Computed values

Crystal  Space group  System  Functional  Remark  Result
O_Te in free-standing monolayer GaTe  -  -  rev-vdW-DF2  depends on the cell's size; such values missed their lab check  trap level Et − Ev (0/-1) 1.58 eV; trap depth Ec − Et (0/-1) -0.13 eV; charge-state transition energy E(0/-1) on the absolute vacuum scale -3.92 eV
periodic (001) heterostructure of alternating SrTiO3 and SrZrO3 perovskite layers  -  1 and 1 cation planes in turn, stress-free, space group Pc, pseudocubic axes a ≤ b  LDA  not checked against measurements; its symmetry isn't settled  cell parameter a 3.952 Å; b 3.952 Å; unit-cell edge length c 3.974 Å; formula-unit volume 62.06 Å³; average bond angle at anions shared by neighboring octahedra 162.0 deg; maximum deviation of the cell angles from 90° 0.1 deg
the reaction CH2NH2* → CH2NH* + H* on Al/Co-terminated CoAl(110)  -  -  rev-vdW-DF2  not checked against measurements  energy change of the surface reaction, each species adsorbed on its own -0.80 eV
reaction MoCp(CO)3* → Mo(CO)3* + (Cp)* on Mo(110)  -  -  harmonic transition-state theory on r²SCAN+rVV10//rev-vdW-DF2  the same calculation in rev-vdW-DF2 missed its lab check on barriers; DFT didn't follow the whole path  200 °C forward rate constant, log10(k/s⁻¹) -15.0; 300 °C forward rate constant, log10(k/s⁻¹) -10.1; 400 °C forward rate constant, log10(k/s⁻¹) -6.6; log10 of the reverse reaction rate per site in s⁻¹ at unit coverages and 300 °C -9.0
B-doped wurtzite GaN with B on 2.08% of cation sites  -  zero stress, one Ga47BN48 special quasirandom structure (SQS)  PBEsol  the same calculation in r2SCAN+rVV10 missed its lab check  ion-clamped dielectric constant perpendicular to c 5.84; ε∞ parallel to c 6.02
Ga2O3 in the amorphous phase  -  Ga atom (neighbours O at 1.92, 1.93, 1.94, 1.96 and 2.01 Å; nearest metal Ga at 2.92 Å; 5.17 Å from the defect) at an O vacancy (charge +1; the missing O was bonded to 3 Ga; nearest metals Ga at 1.9 Å, Ga at 2.4 Å, Ga at 3.0 Å, Ga at 3.2 Å and Ga at 3.7 Å)  r2SCAN  a learned potential made the glass; this form is never the stable one in HSE06  local s spin magnetization inside the PAW sphere 0.004 electrons; l = 1 projected spin population in the atom's PAW augmentation sphere 0.003 electrons; d spin density integrated over the atom's PAW sphere 0.001 electrons
the reaction Ru(CH2CHCHCH2)(PhEt)* → Ru(PhEt)* + CH2CHCHCH2* on Ru(10-11)  -  PhEt: ethylbenzene  harmonic transition-state theory on r²SCAN+rVV10//rev-vdW-DF2  the same calculation in rev-vdW-DF2 missed its lab check on barriers; the barrier may be far too high, as the path may not begin at the reactant's lowest pose; the saddle is mainly another motion than the bond's breaking  200 °C forward rate constant, log10(k/s⁻¹) 7.4; 300 °C forward rate constant, log10(k/s⁻¹) 8.5; 400 °C forward rate constant, log10(k/s⁻¹) 9.3; log10 of the reverse reaction rate per site in s⁻¹ at unit coverages and 300 °C 7.8; log10 of the reaction probability per gas-surface collision at 300 °C 0.0
hydroxylated monoclinic ZrO2(-111), with 4.5 bridging OH per nm²  -  reaction O-H* + HfCl4 → O-HfCl3* + HCl, 1.33 nm² cell  ωB97M-V//r²SCAN+rVV10  r2SCAN+rVV10 missed its lab check on barriers; a higher saddle may lie on the way; an unconfirmed saddle; includes a rearrangement of the surface; the saddle covers only part of the step; the saddle may be that of another motion  reaction barrier from the adsorbed state 1.29 eV
TaN  P-6m2  interstitial Ru  r2SCAN  -  QTAIM atomic charge q(Ru) -0.63 e; Ru magnetic moment 0.0 μ_B; relaxation volume 23.3 Å³; nearest Ru–N separation 1.92 Å; nearest Ru–Ta separation 2.30 Å
amorphous In-Ga-Zn-O (In:Ga:Zn = 1:3:2)  -  O atom (bonded to 2 In and 1 Ga at 1.82 to 2.15 Å), pristine structure from quench run 7  LAK on r²SCAN geometries  such values missed their lab check; a learned potential made the glass  ¹⁷O quadrupolar coupling constant C_Q 4.30 MHz
hydroxylated α-Al2O3(0001), with 15.3 bridging OH per nm²  -  reaction O-H* + Si(nPr)Cl3 → O-Si(nPr)Cl2* + HCl (first ligand exchange), 1.37 nm² cell  rev-vdW-DF2//r²SCAN+rVV10  r2SCAN+rVV10 missed its lab check on barriers  energy barrier measured from the adsorbed state 1.11 eV; transition-state energy relative to the separated reactants 0.49 eV; reverse barrier from an intermediate 1.19 eV; overall kinetic barrier for reaction and desorption (largest cumulative climb between any state and a later one) 1.11 eV
cubic In2O3  -  Ga_In defect, substitutional site 8a, coordination number 6 with O ligands, mean bond length at the site 2.18 Å  HSE06  this charge state isn't settled  shortest Ga–O separation, defect charge +2 1.87 Å; Ga dopant offset from the lattice site at q = +2 0.32 Å; shortest Ga–O separation, defect charge 0 2.05 Å; Ga dopant offset from the lattice site at q = 0 0.00 Å